Simulation summary

PBEsol on r2SCAN geometries run on Cu in Fm-3m, Cu vacancy at the top of the slip by 1/2[1-10] on (110) (remark: not checked against measurements) finished: segregation energy (on the site nearest the fault plane, negative if bound) = -0.984 eV
HSE06-D3(BJ)//r2SCAN+rVV10 run on crystalline CdF2 in Fm-3m, etch reaction CdF2(s) + CH3COOH(g) → CdF(CH3COO)(g) + HF(g) (remark: only r2SCAN+rVV10 has a lab check's verdict) finished: overall reaction energy per atom removed = 2.61 eV
r2SCAN+rVV10 run on clean Si(111)-2×2 with adatoms, gain peak (mostly the Si-H stretch of SiH bonded to four Si) in the infrared difference spectrum (after less before, reacting groups only, field normal to the surface, 20 cm-1 line width) of the step SnH4(g) → SnH3* + H* (at an adatom and the nearest rest atom (bare Si and bare Si)), 1.5 nm² cell (remark: not checked against measurements; this method's intensities are noisy on Si and Ge, and weak ones by twofold or more; the product may have lower forms) finished: infrared intensity gained (per cell, as that of one line of the same height) = 49 km/mol
B2GP-PLYP-D3(BJ)//ωB97X-D3(BJ) run on the gas-phase ion-pair formation e⁻ + SnMe3(SiH3) → SnMe2(SiH3)⁺ + CH3⁻ + e⁻ (remark: not checked against measurements) finished: thermochemical threshold energy at 0 K = 9.27 eV
r2SCAN+rVV10 run on polar orthorhombic (space group No. 29) HfO2 co-substituted with Gd (6.25% of cation sites) and Sc (6.25% of cation sites) plus compensating O-site vacancies (3.12% of O sites), stress-free, one quasi-random Hf28Gd2Sc2O62 cell finished: mean Born effective charge of Gd = 3.99 e, mean Born effective charge of Hf = 5.14 e, mean Born effective charge of Sc = 3.95 e, mean Born effective charge of O = -2.58 e
LAK on r2SCAN geometries run on amorphous InGaZnO4, O vacancy holding one H (charge 0; as H on metal; the missing O was bonded to 2 Ga and 1 Zn; nearest metals Ga at 1.9 Å, Zn at 2.5 Å, Ga at 2.9 Å, Ga at 3.0 Å and In at 3.6 Å) (remark: not checked against measurements; a learned potential made the glass; this form is never the stable one in HSE06) finished: standard deviation of the whole ESR pattern from In, Ga and H hyperfine splittings = 90.5 mT, standard deviation of the whole ESR pattern from In, Ga and H hyperfine splittings (without the nucleus that adds most) = 4.1 mT, participation ratio of the spin (as a share of a cell of about 170 atoms) = 0.035
transition-state theory on rev-vdW-DF2//r2SCAN+rVV10 run on H-covered Si0.5Ge0.5(100)-(2×1) in which both atoms of every dimer carry one H each, SiH4 adsorbed, 1.22 nm² cell (remark: not checked against measurements; one random arrangement of the alloy) finished: Arrhenius activation energy of molecular desorption (250 °C) = 0.09 eV, log10 of the rate constant of molecular desorption in s⁻¹ (150 °C) = 12.6, log10 of the rate constant of molecular desorption in s⁻¹ (250 °C) = 12.9, log10 of the rate constant of molecular desorption in s⁻¹ (350 °C) = 13.0, log10 of the rate constant of molecular desorption in s⁻¹ (450 °C) = 13.1
DFT (r2SCAN) run on 4H-silicon carbide in P63mc, No. 186, H interstitial adjacent to a substitutional N impurity at the C site, 4H polytype, charge 0, Cs symmetry, local vibrational mode: the highest of 4 finished: isotope shift of the harmonic wavenumber (D in place of the defect's H) = -489.3 cm-1, harmonic H/D wavenumber ratio (D in place of the defect's H) = 1.389
a collision-limit estimate on CCSD(T)//PBE0-D3(BJ) run on gas-phase reaction ZnEt2 → ZnEt + Et (remark: not checked against measurements) finished: log10 of an upper bound on the high-pressure rate constant in s⁻¹ (200 °C) = -12.7, log10 of an upper bound on the high-pressure rate constant in s⁻¹ (300 °C) = -7.0, log10 of an upper bound on the high-pressure rate constant in s⁻¹ (400 °C) = -3.1
RPBE//rev-vdW-DF2 run on the reaction cyclo[CH(Si)CHCHCHCH]* → (Cp)* + Si* on Ni/Si-terminated NiSi(111) (remark: not checked against measurements) finished: reaction energy (each species adsorbed separately) = -0.54 eV
DFT (PBEsol) run on m-phase Hf0.5Zr0.5O2 (P21/c) with a silicon content of 6.25% of all cations, clamped to the polar phase's (111) plane at +3% biaxial strain, in its own lowest orientation, one quasi-random Hf15Zr15Si2O64 cell (remark: not checked against measurements) finished: shortest edge of the pseudocubic cell = 4.972 Å, middle edge of the pseudocubic cell = 5.178 Å, longest edge of the pseudocubic cell = 5.274 Å
HSE06 band edges on the r2SCAN+rVV10 line-up run on a shorted capacitor of monoclinic (P21/c) ZrO2 (001) between W(110) electrodes, 8 cation planes thick, clamped to the polar phase's lattice, twofold axis a along the polar phase's long axis, bcc W strained to fit the film, abrupt single-domain model (remark: this method missed its lab check) finished: electron barrier (mean of both interfaces) = 1.28 eV, hole barrier (mean of both interfaces) = 4.00 eV
LAK on r2SCAN geometries run on non-crystalline In–Ga–Zn oxide with [In]:[Ga]:[Zn] = 2:1:3, O atom (bonded to 1 In and 2 Zn at 1.84 to 2.11 Å), defect-free, quenched sample 2 (remark: such values missed their lab check; a learned potential made the glass) finished: quadrupole coupling C_Q of ¹⁷O = 3.70 MHz
RPBE-D3//r2SCAN+rVV10 run on AlMe2Cl adsorbed on amorphous SiO2 with 2.1 OSiMe3 and 2.1 OH per nm², coverage 0.69 per nm², intact (remark: not checked against measurements; distant slab atoms move, so it may depend on the cell's size; one small patch, and a learned potential made the glass; the surface is metastable, as it has a lower form) finished: adsorption energy (against half a free [AlMe2Cl]2 molecule) = -0.55 eV
r2SCAN+rVV10 run on NF3 on the clean TiN(111) surface, Ti-terminated, coverage 1.08 per nm², intact (remark: this method missed its lab check; the slab's magnetism is unchecked; the slab's magnetism is probably much exaggerated; at best metastable, as a reacted form is lower in r2SCAN+rVV10) finished: adsorption energy (negative if bound) = -0.45 eV
r2SCAN+rVV10 run on MeOH adsorbed on bare RuO2(110), coverage 0.85 per nm², intact (remark: the slab's magnetism is unchecked; the slab's magnetism is probably much exaggerated) finished: deformation energy of the surface = 0.10 eV, deformation energy of the adsorbate = 0.05 eV, interaction energy of the deformed adsorbate and surface = -1.85 eV, nonlocal dispersion term of the adsorption energy = -0.26 eV, zero-point energy change on adsorption = 0.08 eV, highest harmonic wavenumber of the adsorbate = 3154 cm-1